{"formula": "L10 GaMn", "xc": "LDA", "magnetic moment per atom [Bohr magnetons per atom]": 1.22}
{"formula": "Fe23B3C3", "sg": "R3m", "xc": "PBE", "magnetic moment per atom [Bohr magnetons per atom]": 1.65}
{"formula": "NiFeSSe", "sg": "Pmm2", "case": "-2% (001) biaxial strain", "xc": "rev-vdW-DF2", "magnetic moment per atom [Bohr magnetons per atom]": 0.00}
{"formula": "Co2IrAg", "sg": "P4/mmm", "xc": "PBE", "magnetic moment per atom [Bohr magnetons per atom]": 1.14}
{"formula": "CoRhRu2", "sg": "Pmm2", "case": "ε_biax = +3% in the (001) plane, all other strains zero", "xc": "PBEsol", "magnetic moment per atom [Bohr magnetons per atom]": 0.00}
{"formula": "RuN (ruthenium nitride)", "sg": "P-62m", "case": "at the lattice parameters of TaN", "xc": "PBEsol", "magnetic moment per atom [Bohr magnetons per atom]": 0.18}
{"formula": "Co3Cu5", "sg": "P-6m2", "case": "P = 12 GPa", "xc": "AM05", "magnetic moment per atom [Bohr magnetons per atom]": 0.58}
{"formula": "MnCdTe2", "sg": "I-42d", "case": "P = 1.5 GPa", "xc": "PBE", "magnetic moment per atom [Bohr magnetons per atom]": 1.25}
{"formula": "Co6TiGe3Si3", "sg": "P6mm", "xc": "rSCAN", "magnetic moment per atom [Bohr magnetons per atom]": 0.06}
{"formula": "VZrBa2S6", "sg": "P-3m1", "xc": "optB86b-vdW", "magnetic moment per atom [Bohr magnetons per atom]": 0.05}
{"formula": "RhCoPd2", "sg": "C2/m", "xc": "PBEsol", "magnetic moment per atom [Bohr magnetons per atom]": 0.86}
{"formula": "YFe5", "sg": "P6/mmm", "case": "-2% biaxial strain in the (0001) plane", "xc": "PBE", "magnetic moment per atom [Bohr magnetons per atom]": 1.51}
{"formula": "AgMn", "sg": "Pm-3m", "xc": "LDA", "remark": "not the ground state", "magnetic moment per atom [Bohr magnetons per atom]": 1.93}
{"formula": "VAsCl", "sg": "Amm2", "case": "-2.4% strain along [001], no Poisson relaxation", "xc": "PBE+D3(BJ)", "magnetic moment per atom [Bohr magnetons per atom]": 0.00}
{"formula": "SnRuBa2O6", "sg": "P4/mmm", "xc": "PBEsol", "magnetic moment per atom [Bohr magnetons per atom]": 0.20}
{"formula": "CoRh", "sg": "R-3m", "xc": "PBEsol", "magnetic moment per atom [Bohr magnetons per atom]": 1.15}
{"formula": "rock-salt nickel oxide", "case": "+0.75% (001) biaxial strain", "xc": "rev-vdW-DF2", "remark": "not the ground state", "magnetic moment per atom [Bohr magnetons per atom]": 0.67}
{"formula": "bcc nickel", "xc": "LDA", "magnetic moment per atom [Bohr magnetons per atom]": 0.39, "expt.": "Ni (bcc, Im-3m): saturation moment per atom = 0.52 μB (film, grown on GaAs(100), thickness up to 3.5 nm)"}
{"formula": "ReMo2WS8", "sg": "P3m1", "case": "-0.5% (0001) biaxial strain", "xc": "PBE", "magnetic moment per atom [Bohr magnetons per atom]": 0.00}
{"formula": "MnBi", "sg": "P63/mmc", "xc": "rVV10", "magnetic moment per atom [Bohr magnetons per atom]": 1.72, "expt.": "saturation moment per atom = 1.9 μB (low-temperature phase (LTP), low temperature, approximate, magnetometer)"}
{"formula": "CrWN2", "sg": "P-3m1", "case": "at the lattice parameters of WMoN2", "xc": "PBEsol", "magnetic moment per atom [Bohr magnetons per atom]": 0.33}
{"formula": "spinel manganese dioxide", "case": "spin-polarized, FM", "xc": "PBEsol", "magnetic moment per atom [Bohr magnetons per atom]": 1.00}
{"formula": "Co2Te3", "sg": "R-3", "xc": "LDA", "magnetic moment per atom [Bohr magnetons per atom]": 0.05}
{"formula": "MgFeCr4O8", "sg": "Imm2", "case": "-1.5% uniaxial strain along [100]", "xc": "r²SCAN", "magnetic moment per atom [Bohr magnetons per atom]": 0.29}
{"formula": "gamma′-PdFe3N", "xc": "PBE", "magnetic moment per atom [Bohr magnetons per atom]": 1.62}
{"formula": "MnFeCo6", "sg": "P4/mmm", "case": "-0.8% uniaxial strain along [110]", "xc": "LDA", "magnetic moment per atom [Bohr magnetons per atom]": 0.55}
{"formula": "Fe2Rb2Cs4O5", "sg": "C2/m", "xc": "PBE+U", "magnetic moment per atom [Bohr magnetons per atom]": 0.00}
{"formula": "CrTi2N3", "sg": "P-3m1", "case": "+2.25% [1-100]/[0001] shear strain", "xc": "PBEsol", "magnetic moment per atom [Bohr magnetons per atom]": 0.32}
{"formula": "PtNi", "sg": "R-3m", "xc": "PBE", "magnetic moment per atom [Bohr magnetons per atom]": 0.50, "expt.": "PtNi (disordered, Fm-3m): saturation moment per atom = 0.25 μB (disordered, vibrating sample magnetometer)"}
{"formula": "NbCrN2", "sg": "R-3m", "case": "P = 15 GPa", "xc": "PBEsol", "magnetic moment per atom [Bohr magnetons per atom]": 0.43}
{"formula": "MnB2", "sg": "P6/mmm", "case": "at 20 GPa", "xc": "PBEsol", "magnetic moment per atom [Bohr magnetons per atom]": 0.00, "expt.": "MnB2 (AlB2 type, P6/mmm) at ambient pressure: saturation moment per atom = 0.0833 μB (bulk magnetic measurements)"}
{"formula": "Ba2FeNbO6 (barium iron niobate)", "sg": "P4/mmm", "case": "P4/mmm ordering, 33% unlike pairs", "xc": "revTPSS", "remark": "not the ground state", "magnetic moment per atom [Bohr magnetons per atom]": 0.44}